Computed values

When the tin–calcium complex (Sn_Ga–Ca_Ga) in beta-Ga2O3 (space group C2/m) (charge +1, spin 1/2, on the Ga site with 6 O at a mean 2.00 Å and the Ga site with 6 O at a mean 2.00 Å, about C1 symmetry, nucleus: O with 2 Ga at 1.90 to 2.06 Å and 1 Ca at 2.30 Å, with the most spin) is calculated with r2SCAN on HSE06 geometries (remark: in a test radical the isotropic part was over 25% off the all-electron value), the ¹⁷O A_iso is -90.6 MHz and the ¹⁷O dipolar hyperfine coupling T (A∥ = a_iso + 2T) is -106 MHz. When cubic zinc-blende Al0.75Sc0.25N with 4.17% of the cations substituted by Mg and 4.17% by Hf (σ = 0, single SQS configuration, Al32Sc12Hf2Mg2N48) is calculated with r2SCAN meta-GGA (remark: not checked against measurements), the unit-cell dimension a is 4.533 angstrom. When a Ga atom (bonded to 4 O; 3.62 Å from the defect) at interstitial H (charge +1; as a hydroxyl; nearest metals In at 2.5 Å, In at 2.7 Å, In at 2.8 Å, Zn at 2.9 Å and Zn at 3.1 Å) in non-crystalline In–Ga–Zn oxide with [In]:[Ga]:[Zn] = 2:1:3 is calculated with HSE06 on r2SCAN geometries (remark: such values missed their lab check; a learned potential made the glass), the ⁷¹Ga QCC (C_Q) is 12.9 MHz. We ran BEEF-vdW on rev-vdW-DF2 geometries on an ordered monolayer of the amine C6H7N (R-NH2 → RNH2*, R = phenyl) on bare RuO2(110) (2.55 molecules per nm², 1 per cell) (remark: not checked against measurements; r2SCAN+rVV10's magnetism here may be an artefact; without spin, though the layer may be magnetic) and found that its average reaction energy per adsorbate (uncoated surface and gas as reference, negative = favourable) is -1.73 eV. We ran harmonic transition-state theory on r2SCAN+rVV10//rev-vdW-DF2 on the elementary step SiH3Cl* → SiH2Cl* + H* on the Si termination of tetragonal WSi2(112) at 16.9 nm⁻² F precoverage (simulation cell of 1.24 nm² in the surface plane) (remark: the same calculation in rev-vdW-DF2 missed its lab check on clean surfaces' barriers; the surface itself rearranges; the layer has a lower arrangement that the search missed; the barrier may be too high, as the path starts above the reactants' lowest state; the layer rearranges into a higher form than its reference, and a lower one may exist; may include a further rebuilding of the surface) and found that its base-10 logarithm of the forward reaction rate constant in s⁻¹ at 200 °C is -14.5, its base-10 logarithm of the forward reaction rate constant in s⁻¹ at 300 °C is -10.1 and its base-10 logarithm of the forward reaction rate constant in s⁻¹ at 400 °C is -6.9. When a free-standing ZrO2 slab (parent phase: tetragonal P42/nmc, orientation: (100), cation layers: 8) (indexed in a 3.6 × 3.6 × 5.2 Å basis, double-sided NH3 adsorption, 1 per side per 37 Å² cell) is calculated with PBEsol on r2SCAN+rVV10 geometries (remark: not checked against measurements; it may have no barrier to the lower form; sensitive to the arrangement of H; only metastable), the absolute electrostatic potential energy difference between the vacuum regions on either side of the slab is 0.01 eV. When a shorted capacitor of wurtzite ZnO (0001) between Hf(0001) electrodes (8 cation planes thick, hcp Hf strained to fit the film, single domain) is calculated with r2SCAN+rVV10 (remark: not checked against measurements), the min. principal electrode strain for lattice matching to the film (tensile > 0) is 1.4 % and the maximum principal strain of the electrode matched to the film (tensile positive) is 1.4 %. We ran PBEsol on r2SCAN geometries on migration of the indium interstitial in niobium boride NbB2 (space group P6/mmm) (remark: not checked against measurements) and found that its in-plane migration barrier, (001) plane is 2.37 eV, its Em (3D), upper bound is 4.58 eV, its solution energy at the highest saddle point, relative to bulk In is 14.59 eV, its true interstitial energy above the ground-state configuration on a host lattice site is 1.91 eV and its interstitial migration energy Em along a path that never takes a substitutional site is 2.66 eV. When Au substituted at the Ti position in non-crystalline Ti35Al15N50 (unweighted average over sites) is calculated with RPBE on r2SCAN geometries (remark: not checked against measurements; a learned potential made the glass; some hops differ from the host atom's; only 1 site gave a value; sites were chosen for an easy hop of the host's atom), the binding energy to a neighboring Ti vacancy (positive = attractive) is -0.19 eV and the vacancy-hop activation energy relative to Ti self-diffusion (migration barrier difference minus binding energy) is 0.05 eV. We ran HSE06 hybrid DFT on the vacancy–zinc complex (V_Al–Zn_Al) in α-Al2O3 (lowest-energy configuration for each charge state) (remark: the supercell may bias an open shell's anisotropy; not checked against measurements) and found that its formation energy relative to the unstrained crystal at -1.5% hydrostatic volume strain, charge -2, Fermi energy at the valence band edge is 237 meV, its formation energy relative to the unstrained crystal at +1.5% hydrostatic volume strain, charge -2, Fermi energy at the valence band edge is -252 meV, its formation energy at -2% (001) biaxial strain relative to the unstrained crystal, charge state -2, Fermi level at the valence band maximum is 267 meV, its formation energy at +2% (001) biaxial strain relative to the unstrained crystal, charge state -2, Fermi level at the valence band maximum is -866 meV, its E_form(ε = -1%) − E_form(ε = 0), uniaxial σ ∥ [100], q = -2, EF = EV, lowest-energy orientation is 28 meV and its E_form(ε = +1%) − E_form(ε = 0), uniaxial σ ∥ [100], q = -2, EF = EV, lowest-energy orientation is -163 meV. We ran r2SCAN+rVV10 on rev-vdW-DF2 geometries on an ordered monolayer of the phosphonic acid C6H7O3P (R-PO(OH)2 → RPO3H* + ½ H2, R = phenyl) on bare RuAl(110) (3.19 molecules per nm², 2 per cell) (remark: not checked against measurements; r2SCAN+rVV10's magnetism here may be an artefact; a ring has leant over, and binds through its carbons) and found that its average reaction energy per adsorbate (uncoated surface and gas as reference, negative = favourable) is -2.66 eV. We ran r2SCAN meta-GGA on crystalline InGaZnO4 (R3m) at a substitutional Br doping level of 3.1×10²¹/cm³ (O-site fraction 6.25%) (crystal with Ga and Zn in separate layers, periodic array of neutral dopants, site beside 1 Ga and 3 Zn, at the undoped r2SCAN lattice, site symmetry 3m) (remark: not checked against measurements; the structure may be peculiar to so small a cell) and found that its fractional change in the c lattice constant if the supercell were relaxed is 3.992 %, its lattice strain ε⊥c for an unconstrained cell is 0.992 %, its relative change in lattice parameter per unit dopant concentration is 6.50 Å3 and its calculated bandgap shift caused solely by the dopants' lattice strain is -0.281 eV. We ran ωB97X-D3(BJ) on the protolytic elimination of HF from TiHF3 + H2 to form TiH2F2 in the gas phase and found that its reaction entropy change ΔS at 298 K and a pressure of 1 bar is 26.2 J/(mol K) and its ZPE contribution to the enthalpy of reaction is 6.8 kJ mol⁻¹. We ran G0W0@ωB97X-D3(BJ)//ωB97X-D3(BJ) on gaseous Sn(CH2tBu)Cl3 (name: trichloro(neopentyl)tin) (remark: not checked against measurements) and found that its binding energy of occupied level 8, counted from the highest, with levels of like energy grouped is 13.5 eV, its binding energy of occupied level 9, counted from the highest, with levels of like energy grouped is 13.8 eV, its binding energy of occupied level 10, counted from the highest, with levels of like energy grouped is 14.4 eV, its binding energy of occupied level 11, counted from the highest, with levels of like energy grouped is 14.9 eV, its binding energy of occupied level 12, counted from the highest, with levels of like energy grouped is 15.6 eV and its binding energy of occupied level 13, counted from the highest, with levels of like energy grouped is 16.2 eV. When the yttrium–oxygen complex (Y_Ca–O_F) in α-CaF2 (q = +1, point group Cs) is calculated with RPBE at r2SCAN's lattice, the d(O–Y) at the defect is 2.283 angstrom. We ran DFT (PBEsol) on the band of the antisymmetric Hf-N stretch of N bonded to two C and Hf (mixed with the rock of CH3 bonded to N; one mode per cell) at the reacting site after the step O-H* + Hf(NMe2)4 → O-Hf(NMe2)3* + HNMe2 on hydroxylated MgO(111), with 13.1 bridging OH per nm² (0.9 nm² cell) (remark: such values missed their lab check in r2SCAN+rVV10; the product may have lower forms) and found that its harmonic vibrational frequency is 475 cm⁻¹.